Ca2N2S in C2/c, at 2 GPa by r2SCAN -> longest N bond length in the first coordination shell 1.240 angstrom, volume strain εV -3.126 %
BaMn2NP in Cmcm by PBEsol (remark: not the ground state) -> longest N bond length in the first coordination shell 1.803 angstrom
C14H16Cl2N2O6 in P-1, at 2 GPa by r2SCAN+D3(BJ) -> longest N bond length in the first coordination shell 1.018 angstrom, volume strain εV -10.26 %
C4H3BrN2 in P2_1/c, at 2 GPa by r2SCAN+D3(BJ) -> longest N bond length in the first coordination shell 1.333 angstrom, volume strain εV -10.92 %
C8H5ClN4 in P-1, at 3 GPa by r2SCAN+D3(BJ) -> longest N bond length in the first coordination shell 1.336 angstrom, volume strain εV -15.34 %
C6H6N2O5 in P2_1/c, at 2 GPa by HSE06+D3 -> longest N bond length in the first coordination shell 1.275 angstrom, volume strain εV -9.812 %
C18H4I4N4S4 in P-1 by r2SCAN+rVV10 -> longest N bond length in the first coordination shell 1.366 angstrom
thiourea (CH4N2S) phase VI in Pnma, at 6 GPa by r2SCAN+D3(BJ) -> longest N bond length in the first coordination shell 1.021 angstrom, volume strain εV -19.66 %
C16H4Cl4N4 in P-1, +0.5% biaxial strain in the (001) plane by r2SCAN+D3(BJ) -> longest N bond length in the first coordination shell 1.383 angstrom, strain along the (001) plane normal -0.774 %
C4H4N6S2 in C2/c, at 8 GPa by r2SCAN+D3(BJ) -> longest N bond length in the first coordination shell 1.356 angstrom, volume strain εV -21.64 %
C2H2BClF3N in P-1, at 1 GPa by r2SCAN+D3(BJ) -> longest N bond length in the first coordination shell 1.142 angstrom, volume strain εV -5.926 %
C14H14N4O4 in P-1 by HSE06+D3 -> longest N bond length in the first coordination shell 1.415 angstrom
TaNbN2 in Cm, at 6 GPa by r2SCAN -> longest N bond length in the first coordination shell 2.122 angstrom, volume strain εV -2.351 %
β-acetonitrile (C2H3N), at 6 GPa by HSE06+D3 -> longest N bond length in the first coordination shell 1.153 angstrom, volume strain εV -23.87 %
Y5HfN6 in C2/m, at 15 GPa by r2SCAN -> longest N bond length in the first coordination shell 2.456 angstrom, volume strain εV -6.741 %
C6H6N4O2 in P-1, -1% biaxial strain in the (100) plane by r2SCAN+D3(BJ) -> longest N bond length in the first coordination shell 1.337 angstrom, strain along the (100) plane normal 0.792 %